DFT results

At the DFT-PBEsol level, the (100) surface of tetragonal ordered Sn0.5Ge0.5O2 (I-4m2) (5.9-Å-thick slab) shows an E_vac − E_CBM of 5.03 eV.

At the DFT (LDA) level, the F_i (q = 0) defect in hexagonal TaWS4 (P-6m2) (vs. pure elements, 24 atoms/cell) (remark: doubtful: it includes the strain energy of another functional's geometry) shows a defect formation enthalpy ΔHf of -1.03 eV.

At the PBE+D3 level, orthorhombic Ga2Al3P2As3 (Imm2) shows a calculated smallest direct gap of 1.446 eV.

At the DFT-PBEsol level, a sheet of Hf2ZrSe5Te (remark: doubtful) shows a work function Φ of 5.02 eV.

At the DFT (LDA) level, the (001) surface of tetragonal protactinium dicarbide (I4/mmm) (9.1-Å-thick slab) (remark: doubtful: it includes the strain energy of another functional's geometry) shows a surface energy of 1.90 J m-2.

At the DFT-PBEsol level, the (101) surface of tetragonal RbInTe2 (I4/mcm) (8.5-Å-thick slab) shows a VBM depth below vacuum of 4.62 eV.

At the DFT-PBEsol level, cubic YHg (Pm-3m) shows a DOS near EF (about ±0.4 eV) of 0.954 states/eV per atom.

When In0.25Ga0.75Sb (alloy, F-43m) is measured, the band gap is 0.5 eV (polycrystal, 300 K, electrical and optical). At the PBE0 level, rhombohedral ordered In0.25Ga0.75Sb (R3m) shows a calculated bandgap of 0.63 eV.

At the DFT-r2SCAN level, the Li_In (q = 0) defect in cubic Li2AgIn (F-43m) (vs. pure elements, 32 atoms/cell) shows a defect formation enthalpy ΔHf of 0.87 eV.

According to PBE+D3(BJ), a 2D form of rhombohedral ZnBi2Se4 (R-3m) (2-layer-thick film) has an E_vac − E_CBM of 4.75 eV.

At the DFT-r2SCAN level, the (100) surface of HfO2 (C2/m) (6.3 Å film) shows a VBM depth below vacuum of 5.86 eV.

At the DFT-PBE level, 2H-calcium digermanide (remark: doubtful: it includes the strain energy of another functional's geometry) shows a ΔEf of -0.47 eV per atom.

At the DFT-PBE level, monoclinic W2Re2S4Te3Se (Pm) (remark: doubtful: it includes the strain energy of another functional's geometry) shows a mixing energy relative to WReS2Se2 and WReS2Te2 in the Pm structure of 0.285 meV atom⁻¹.

At the DFT (LDA) level, the (010) surface of orthorhombic ordered Zr0.5Ti0.5Ge (Amm2) (7.7-Å-thick slab) shows a work function Φ of 3.93 eV.

At the DFT-r2SCAN level, the v_Pt (q = 0) defect in cubic Fe6PtNi (Fm-3m) (32-atom host supercell) shows a DOS near EF (about ±0.4 eV) of 0.902 states/eV per atom, a spin polarisation near the Fermi level of -70.96 %, a total spin moment ms of the cell of 73.53 Bohr magnetons and a maximum spin magnetic moment on a single atom of 2.989 Bohr magnetons.

According to DFT-PBE, the (010) surface of monoclinic BaSeS (Cc) (9.8-Å-thick slab) has a calculated smallest direct gap of 1.289 eV.

According to DFT-PBEsol, tetragonal ordered Ta0.5Nb0.5Te4 (P422) has a polycrystalline shear modulus in the Voigt-Reuss-Hill approximation of 21.77 GPa, an E_VRH of 55.34 GPa, a highest Γ-point phonon frequency of the simulation cell of 222.5 1/cm, a VRH Poisson's ratio of 0.271, a polycrystalline longitudinal sound velocity of 3.026 km s⁻¹ and a transverse sound velocity vt of the polycrystalline aggregate of 1.696 km s⁻¹.

At the r2SCAN+D3(BJ) level, a sheet of 2H-WSSe (P63mc) (2 layers) (remark: doubtful) shows an E_vac − E_CBM of 4.76 eV.

At the DFT-r2SCAN level, a neutral Rb vacancy (site 2 of 8) in Rb (P1) (24-atom cell, from the pure elements) (remark: doubtful: it includes the strain energy of another functional's geometry) shows a defect formation enthalpy ΔHf of 0.23 eV.

At the DFT-PBE level, N substituting for O (site 2 of 3) in GeSi3O8 (C2/m) (6.25% N) shows a total spin moment ms of the cell of 1 Bohr magnetons and a maximum spin magnetic moment on a single atom of 0.568 Bohr magnetons.

Experimentally, CdI2 (hexagonal) has a formation enthalpy of -204.2 kJ/mol (298 K). According to PBE+D3(BJ), 4H-cadmium iodide has a ΔEf of -0.88 eV per atom.

According to MACE-MPA-0 (machine-learned potential), monoclinic Ta2NbCo8Al (C2/m) has an atomic volume of 12.4 Å^3/atom.

At the DFT-r2SCAN level, a 2D form of In6Te3Se2S shows a nearest-neighbor distance averaged over all atoms of 2.689 angstrom, a thickness d from the bottommost to the topmost atom of 5.712 angstrom, an a-axis length of 4.168 angstrom, a b lattice parameter of 21.55 angstrom, a mean interatomic distance between selenium and its 3 nearest neighbouring atoms of 2.667 angstrom and a mean interatomic distance between sulfur and its 3 nearest neighbouring atoms of 2.572 angstrom.

At the DFT-r2SCAN level, the (001) surface of alpha-magnesium hydride (13.5-Å-thick slab) shows a VBM depth below vacuum of 5.62 eV.